First-principles data

r2SCAN ΔSCF on r2SCAN+rVV10 geometries gives a surface Zr atom (bonded to 6 O, and to N of the adsorbate; 1.0 Å below the adsorbate-free surface's top heavy atom) beside the adsorbed product of the step O-H* + Zr(NEtMe)4 → O-Zr(NEtMe)3* + HNEtMe on hydroxylated monoclinic ZrO2(001), with 7.5 bridging OH per nm² (coverage 0.93 per nm²) (remark: its lab check passed, but had no case like this; its calibration, in a metal, may not carry over; the product may have lower forms; less sure for a transition metal in a compound) a core-level Zr 3d5/2 binding energy (from the vacuum level of the adsorbate-free surface, calibrated to one measured line) of 186.55 eV.